DFT results

[r2SCAN] PbS2Sn [P-1], Ga_Sn center, 1 of 8 replaced: calculated E_LUMO − E_HOMO = 0.000 eV
[PBEsol] Cl2Se2Zr, F_Cl center in a sheet, x_F = 25%: conduction band minimum below the vacuum level = 4.34 eV
[PBEsol] ordered Hf0.25Zr0.25Ti0.5Si2 [Pm], neutral V_Si center (site 6 of 8), calculated in a cell of 24 atoms: DOS within ~0.4 eV of EF = 0.317 states/eV per atom
[HSE06] B6CrHf2(10-10) slab [P6/mmm], slab thickness = 4.6 Å: DOS within ~0.2 eV of EF = 0.245 states/eV per atom, spin polarization near EF = -8.41 %, largest on-site spin moment = 2.347 μB
[vdW-DF2] Zr2Pd9Cu [P4/mmm], Y substituting for Zr, 1 in 4 (remark: doubtful: it includes the strain energy of another functional's geometry): ΔE_sub = -0.30 eV
[LAK] Sb3Sr4 [I-43d], neutral V_Sb center, calculated in a cell of 28 atoms: DOS within ~0.4 eV of EF = 0.431 states/eV per atom
[r2SCAN] trilithium tantalate (Li3TaO4) [P2/c], P_O center (5-fold site), 1 of 16 replaced: largest on-site spin moment = 0.335 μB
[PBEsol] AgCu2 [P3112]: DOS within ~0.2 eV of EF = 0.246 states/eV per atom
[rVV10] ClErH [R-3m], freestanding sheet, 1L: vertical distance between the top and bottom atoms = 6.186 Å, unit cell dimension a = 3.803 Å
[PBEsol+SOC] CeIr2Sn2 [P4/nmm], (100) surface, 6.6 Å film (remark: doubtful): surface energy = 1.33 J/m2
[PBEsol] Hg3SeTe2(010) slab [Imm2], slab thickness = 13.6 Å: surface energy = 0.17 J/m2
[DD-RSH-CAM] H3O6P2Rb [P-1], Si_P center (site 2 of 2), 1 of 4 replaced (remark: doubtful): calculated largest Eg near the Fermi energy = 4.952 eV
[r²SCAN+SOC] B2 AuSc, Y_Sc center, 1 of 16 replaced: DOS within ~0.4 eV of EF = 0.697 states/eV per atom
[r²SCAN+rVV10] rock-salt GeSe [Fm-3m]: unit cell dimension a = 5.578 Å, theoretical density = 5.801 g/cm3, average distance from each atom to its closest neighbor = 2.789 Å, Se–neighbour distance averaged over the 6 closest atoms = 2.789 Å; vs experimental value: a = 5.73 Å (high-temperature cubic B1); GeSe (orthorhombic, Pnma): density = 5.6 g/cm³ (298 K)
[HSE06+D3(BJ)] BrI5IrLi2 [Cm]: E_f = -0.99 eV per atom
[PBEsol] Ti3Ga2O [P4132]: E_f = -1.32 eV per atom
[r2SCAN] Ca2CoTeO6 [P21/c], In substituting for Ca, 1 in 8: unit cell dimension a = 5.416 Å, length of lattice vector b = 5.613 Å, lattice constant c = 9.391 Å, mean distance between the dopant and its 8 nearest neighbours = 2.402 Å, relative change in mean atomic volume = 0.129 %
[PET-OMAD-S (machine-learned potential)] Au4Cu4Sn [I4/m] (remark: doubtful: it relaxed to a cell whose proportions differ from the given one's by over 8%): lowest Γ-point phonon frequency excluding acoustic modes (imaginary reported as negative) = 31.79 cm⁻¹
[r2SCAN] CGaHf2 [R-3m], neutral V_C center, 28 atoms per supercell, pure elements as reference: defect formation enthalpy ΔHf = 3.51 eV
[PBEsol] delafossite CuO2Y [R-3m]: V/N = 15.1 Å³/atom
[r²SCAN+SOC] CsPdRbS2(100) slab [Imm2], slab thickness = 11.0 Å: conduction band minimum below the vacuum level = 1.91 eV
[HSE06] Al2Ru3Ti(010) slab [Cmmm], slab thickness = 12.7 Å: vacuum work function = 4.74 eV
[PET-MAD-S 1.6 (machine-learned potential)] Sc5Te8 [C2/m], neutral V_Te center (site 2 of 3), Sc-rich limit, 26-atom supercell: defect formation enthalpy ΔHf = -1.11 eV
[r2SCAN] CrPd3Cu3 [P63/m] (remark: not the ground state): DOS within ~0.4 eV of EF = 0.692 states/eV per atom, spin polarization near EF = 44.76 %, Hill shear modulus = 46.55 GPa, Young's modulus E in the Hill approximation = 127.1 GPa, stiffness matrix element C11 = 236.4 GPa, stiffness matrix element C12 = 139.3 GPa